[r²SCAN] amorphous In-Ga-Zn-O (In:Ga:Zn = 3:1:2), O atom (bonded to 1 In, 1 Ga and 1 Zn; 2.99 Å from the defect) at interstitial H (charge -1; as H on metal; nearest metals Ga at 1.6 Å, In at 2.2 Å, Zn at 3.2 Å, Zn at 3.3 Å and Zn at 3.3 Å) (remark: such values missed their lab check; a learned potential made the glass; usually not the lowest form at this charge): ¹⁷O C_Q = 3.85 MHz, η (EFG) = 0.75
[HSE06 at r2SCAN's lattice] Si, As–N complex (As_Si–Nᵢ), charge state 0, Cs symmetry: mean N–Si distance over 2 neighbors of the defect N atom in a 64-site cell with one k-point = 1.715 Å
[transition-state theory on ωB97M-V//PBE0-D3(BJ)] gas-phase reaction Mo(acac)3 + H2 → MoH(acac)2 + Hacac, acac: acetylacetonato (remark: not checked against measurements; the saddle lies below the separated products; oxidative addition wasn't searched): log10 of the effective first-order rate constant in s⁻¹ for 100 Pa of coreactant at 200 °C = -10.7, log10 of the effective first-order rate constant in s⁻¹ for 100 Pa of coreactant at 300 °C = -8.0, log10 of the effective first-order rate constant in s⁻¹ for 100 Pa of coreactant at 400 °C = -6.2
[r²SCAN] InGaZnO₄ (space group P2/m, #10), oxygen divacancy (VO–VO), cation-ordered structure, O site coordinated by 2 Ga + 2 Zn (mean distance 1.99 Å) and O site coordinated by 2 Ga + 2 Zn (mean distance 1.99 Å), total magnetic moment 1 μB for q = +1 and 0 μB for q = 0, metastable configuration at q = +1 (remark: one charge is never the lowest (negative U); such barriers missed their lab check, and real ones can be far lower): classical e⁻ capture barrier (CCD curve crossing, q_initial = +1) = 0.06 eV, electron capture barrier from Marcus theory (initial charge state +1) = 0.05 eV, hole capture barrier Eb (classical, CCD, initial charge state q = 0) = 0.04 eV, hole capture barrier from Marcus theory (initial charge state 0) = 0.03 eV
[PBEsol + SOC + Landauer transport] Cl-decorated Σ7(321)/[1̄11] STGB in fcc-Ir, substitutional solute on the Ir site, 3.62 atoms nm⁻² (remark: the same calculation in r2SCAN missed its lab check on pure metals' clean boundaries; the solute changed the boundary's structure; may not be converged): added area-specific resistance vs. the undoped boundary = 0.012 fΩ m², resistance–area product (RA) = 0.755 fΩ m², average probability of electron reflection = 59.1 %, area-normalised Landauer conductance, G/A = 0.7822 ×10¹⁵ S/m²
[transition-state theory on optB88-vdW//r2SCAN+rVV10] NH₂/NH-terminated amorphous Si₃N₄ (4.3 NH₂/nm², 4.3 NH/nm²), tris(dimethylamino)(methyl)silane adsorbed, surface cell area 1.16 nm², p = 10 Pa (remark: not checked against measurements; one patch of a glass that a learned potential made; the slab has a lower form): log10 θeq of the intact molecule at 250 °C, neglecting reactions = -6.1
[HSE06 on r2SCAN geometries] amorphous In-Ga-Zn-O (In:Ga:Zn = 1:2:1), O atom (neighbours Ga at 1.93 Å (which has 4 O), Ga at 1.96 Å (3 O), Zn at 2.20 Å (5 O), In at 2.29 Å (6 O); 2.67 Å from the defect) at an O vacancy (charge +1; the missing O was bonded to 1 In, 1 Ga and 1 Zn; nearest metals Ga at 1.9 Å, Zn at 2.0 Å, In at 2.9 Å, Ga at 3.1 Å and Ga at 3.2 Å) (remark: a learned potential made the glass; this form is never the stable one in HSE06): Ns↑ − Ns↓ in the atom's PAW sphere = 0.006 electrons, p component of the local spin magnetization in the PAW sphere = 0.062 electrons
[r2SCAN+rVV10] adsorbed Cr(CO)₆ on alpha-quartz SiO₂(0001), 9.7 geminal SiOH/nm², 0.70 intact molecules per nm²: deformation energy of the substrate = 0.02 eV, E_def(adsorbate) = 0.00 eV, interaction energy between the deformed adsorbate and the deformed surface = -0.60 eV, ΔEc,nl on adsorption (nonlocal dispersion term) = -0.36 eV
[GGA-PBEsol] rutile-type TiO₂ with 2 substitutional Al on the Ti sublattice and 1 vacancy on the O sublattice per 16-formula-unit cell, lowest arrangement found, (110) film strained 50% of the way to the lattice of IrO2, space group Cm, the ideal rutile cell's axes a ≤ b, single domain at 0 K and fixed strain (remark: the same calculation in r2SCAN+rVV10 missed its lab check; the rutile cell can't hold a distortion that may lower it; for one orientation of the dopants; the cell is polar, so this may be a frozen ferroelectric's response; undoped rutile TiO2 comes out much too soft): out-of-plane dielectric constant between fields of ±1 MV/cm = 66.5, induced OOP polarization at 1 MV/cm (dielectrically stiffer sense) = 5.70 μC/cm2, energy density ∫E dP on charging to 1 MV/cm in the stiffer of the two out-of-plane directions = 2.82 J/cm³
[r2SCAN+rVV10] ZrO₂ with the monoclinic P21/c structure, Mn acceptors on 6.25% of the cation sublattice, O-site vacancies (3.12%) providing charge compensation, zero pressure, one Zr₃₀Mn₂O₆₂ SQS: calculated density = 5.683 g/cm^3, effective polar vibrational mode frequency = 345 cm-1
[ωB97X-D3(BJ)] transition state of the gas-phase oxidative addition Mo(CH2CHCH2)Cp(CO) + NH3 → MoH(CH2CHCH2)(NH2)Cp(CO), S = 0 pathway: absolute value of the imaginary frequency = 1122 cm-1, C–H distance for the extra bond between the two reactants = 1.71 Å, Mayer bond order of the extra carbon–hydrogen bond connecting the two reactant fragments = 0.20, sum of Hirshfeld atomic charges Σq over the fragment from reactant 1 = 0.13 e
[HSE] zinc-blende BN, boron–nitrogen divacancy (VB–VN), lowest formation energy configuration for each q (remark: not checked against measurements): trace of the relaxation volume tensor for q = -2, EF at the VBM = -0.2 Å³, V_rel (q = -2, EF = CBM) = -1.3 Å³, slope of defect formation energy vs. (001) biaxial tensile strain, charge state -2, Fermi level at VBM = 9 meV/%, strain derivative of the defect formation energy for uniaxial stress along [110] (tensile strain positive), charge state -2, EF at the VBM, minimum over defect orientations = 0 meV/%, formation energy change per unit tensile strain under [110] uniaxial stress, highest value over orientations, q = -2, EF at the valence band maximum = 9 meV/%
[HSE06 ΔSCF on r2SCAN+rVV10 geometries] pristine MgO (100) facet, C atom (bonded to 3 H and Al; one of 2 alike) of intact adsorbed AlMe3, coverage 0.71 × 10¹⁴ cm⁻² (remark: its lab check passed, but had no case like this): C 1s BE (vs. E_vac of the adsorbate-free surface, one-point calibration to experiment) = 287.79 eV
[ωB97M-V/C-PCM//B3LYP-D4] transformation of H₃PO₄ plus Si(OH)₄ into H₂O plus Si(OH)₃(OP(O)(OH)₂) under aqueous conditions, undissociated species, c = 1 mol/L, pure H2O as implicit solvent only (remark: checked against only a few measurements): reaction free energy at 25 °C = 5.6 kJ/mol
[r2SCAN-D4//ωB97X-D3(BJ)] gas-phase dissociative ionization e⁻ + InMe(dmp) → InMe⁺ + dmp + 2 e⁻, dmp: 3-dimethylaminopropyl (remark: not checked against measurements): thermochemical reaction threshold ΔE(0 K) = 8.75 eV
[BEEF-vdW on rescaled rev-vdW-DF2 geometries] Al/Rh-terminated RhAl(110) with one Rh atom 0.2 Å below the surface replaced by Ge (remark: the same calculation in rev-vdW-DF2 missed its lab check on pure metals): formation energy of substitutional Ge on the Rh site (referenced to the elemental solids) = 1.55 eV, segregation energy relative to the equivalent site 4.3 Å below the surface (negative if this site is favored) = -2.14 eV
[r²SCAN] In-Zn-O in the amorphous phase (In:Zn at. ratio 1:1), O atom (bonded to 3 In; to 4 In without the defect; 2.84 Å from the defect) at interstitial H (charge -1; as H on metal; nearest metals In at 1.7 Å, In at 1.9 Å, In at 2.7 Å, In at 2.8 Å and In at 3.4 Å) (remark: not checked against measurements; a learned potential made the glass; usually not the lowest form at this charge; without the cell's charged background, about 0.2 eV higher per unit of positive charge; with the core hole its sign may differ): initial-state O 1s binding energy relative to the average for oxygen in the defect-free film = -0.62 eV, initial-state oxygen 1s core-electron binding energy minus that of the same atom without the defect = -0.18 eV
[RPBE ΔSCF on r2SCAN+rVV10 geometries] clean Ru(0001), C atom (bonded to 3 H and Si; one of 3 alike) of intact adsorbed SiMe3(OMe), coverage 0.99 × 10¹⁴ cm⁻² (remark: its lab check passed, but had no case like this; the hole is probably overscreened in this small cell; a charge-transfer final state, so the main line may lie higher): C 1s BE (vs. EF, one-point calibration to experiment) = 285.09 eV
[DFT-LDA] rutile phase of TiO₂, (111) film at -3% biaxial strain, space group Cm, the ideal rutile cell's axes a ≤ b (remark: the same calculation in PBEsol on the r2SCAN+rVV10 structure missed its lab check): ion-clamped dielectric constant in the a direction = 7.60, relative permittivity at optical frequencies for E ∥ b = 7.60, ε∞ (E ∥ c) = 8.70
[DFT-LDA] wurtzite Al₀.₆₇Sc₀.₃₃N co-doped with Mg (4.17% of cation sites) and Hf (4.17% of cation sites), unstressed single-domain crystal, disorder represented by a single Al₂₈Sc₁₆Hf₂Mg₂N₄₈ quasirandom cell (remark: not checked against measurements): C11 = 296 GPa, C12 = 160 GPa, C13 = 144 GPa, C33 = 157 GPa, C44 = 102 GPa
[optB88-vdW//rev-vdW-DF2] Ni(C₂H₅)Cl(ads) → Ni(C₂H₄)Cl(ads) + H(ads) on NiAl(110) with mixed Al/Ni termination (remark: the same calculation in rev-vdW-DF2 missed its lab check; the barrier may be too low, as DFT didn't follow the whole path): activation energy from the adsorbed reactant = 0.53 eV
[ωB97M-V//ωB97X-D3(BJ)] CCl₂Br⁻ formation by gas-phase elimination of atomic Cl from CCl₃Br⁻ (remark: not checked against measurements): energy change on dissociation at 0 K = 2.23 eV
[ωB97M-V/SMD//B3LYP-D4] fifth intermediate in the aqueous cleavage of the Si-N bond of Si(OSiH3)2(NH2)-NHSiH3 (a cluster model of silicon oxynitride) by water (helped by H3PO4), 3 further explicit waters, etchant at 1 mol/L, associative path; at this point: adduct: Si-N WBO (bond to leaving group) = 0.44, intrinsic atomic orbital (IAO) charge on the Si center = 1.84 e, leaving N atom charge (IAO) = -0.93 e
[r²SCAN] amorphous In-Ga-Zn-O (In:Ga:Zn = 2:1:3), O atom (bonded to 2 In and 1 Ga; 2.78 Å from the defect) at an O vacancy holding one H (charge +1; as H on metal; the missing O was bonded to 2 In, 1 Ga and 1 Zn; nearest metals In at 2.1 Å, In at 2.3 Å, Ga at 2.3 Å, Zn at 3.0 Å and Zn at 3.4 Å) (remark: such values missed their lab check; a learned potential made the glass): ¹⁷O C_Q = 4.70 MHz, η (EFG) = 0.24
[r²SCAN] rutile SnO₂ (space group P4₂/mnm, #136), vacant O site (VO), in the q = 0 charge state (remark: such values missed their lab check, which had only other elements): Sn 3d BE(defective) − BE(pristine), initial state only, 2-atom mean for the lower-valued of 2 kinds of site at 2.0 Å from the defect centre = 0.16 eV, initial-state chemical shift of the tin 3d binding energy, referenced to the perfect lattice, for the atom with the higher value of 2 distinct kinds lying 2.0 Å from the centre of the defect = 0.33 eV
[LC-ωPBE-D3(BJ)/SMD//B3LYP-D4] cleavage of the Si–C bond in Si(OH)₃-C(SiH₃)₃ (model cluster for SiC or SiCO) by aqueous OH⁻, 1 M etchant, 3 more waters treated explicitly, associative channel (remark: this method missed its lab check): Gibbs energy change ΔG for forming the prereaction complex from the separated reactants at 25 °C = -13.6 kJ/mol, Gibbs free energy of the first transition state (Si-O bond formation) relative to the separated reactants at 25 °C = 47.7 kJ/mol, G_rel of the intermediate (adduct, 25 °C, separated reactants as reference) = 21.0 kJ/mol, relative free energy of TS2 at 25 °C (Si-C cleavage and H transfer, separated reactants taken as zero) = 58.6 kJ/mol, relative Gibbs energy of the post-reaction complex (25 °C, separated reactants as zero) = -72.0 kJ/mol
[DFT-LDA] tetragonal (P42/nmc) Hf0.5Zr0.5O2 with Al on 6.25% of the cation sites and compensating vacancies on 1.56% of the O sites, clamped to the polar phase's (111) plane at -2% biaxial strain, in its own lowest orientation, one quasi-random Hf15Zr15Al2O63 cell (remark: the same calculation in r2SCAN+rVV10 missed its lab check; the tetragonal cell is distorted, and is tetragonal only on average): orientationally averaged static dielectric constant, clamped cell = 33.3, static εzz at fixed strain, z along the film normal and the fourfold axis at about 55° to z = 35.9, lowest principal static dielectric constant at constant strain = 19.9, intermediate principal low-frequency dielectric constant at constant strain, ionic plus electronic = 38.6, maximum principal static dielectric constant, strain-clamped = 41.4
[rev-vdW-DF2 on r2SCAN+rVV10 geometries] single In atom on suspended h-BN monolayer with a tetravacancy centred on one N whose 6 edge atoms are substituted by O (remark: the same calculation in r2SCAN+rVV10 missed its lab check): Eb at the lowest-energy site, relative to the free atom (positive = bound) = 0.43 eV, energy at the penetration transition state, referenced to the free atom = 0.54 eV, ΔE at the most stable site, relative to an adatom on the defect-free sheet = -0.14 eV, transition-state energy for passing through the sheet, relative to an adatom on the pristine sheet = 0.83 eV
[rev-vdW-DF2//r2SCAN+rVV10] 4H-SiC(0001), with one H on each top Si atom, reaction Si-H* + HfCl4 → Si-HfCl3* + HCl (ligand exchange on a hydrogen-ended surface), lateral cell area of 0.98 nm² (remark: not checked against measurements; on the hexagonally stacked one of this polytype's two terraces): reactant adsorption energy (negative if bound) = -0.31 eV, reaction energy from separated reactants to separated products = 2.11 eV, reaction energy from separated reactants to adsorbed products, before desorption = 1.92 eV, energy required to desorb the gaseous product = 0.19 eV
[ωB97M-V//ωB97X-D3(BJ)] gas-phase electron-impact dissociative ionization e + CuO₂ → CuO⁺ + O + 2e (remark: not checked against measurements; the double hybrid and the other functionals disagree; a ground state's spin is unsure): thermochemical reaction threshold ΔE(0 K) = 11.81 eV
[r2SCAN on HSE06 geometries] monoclinic HfO2 (space group P21/c), Ti on Hf's site, charge +1, spin 1/2, about C1 symmetry, nucleus: Ti with 7 O at 1.88 to 2.24 Å, part of the defect, 2.07 Å from the atom with the most spin (remark: not checked against measurements): CQ(⁴⁷Ti) = 11.6 MHz
[ωB97X-D3(BJ)] gaseous Ir(allyl)⁺, doublet, cation of: (allyl)iridium: vibrational zero-point energy = 1.951 eV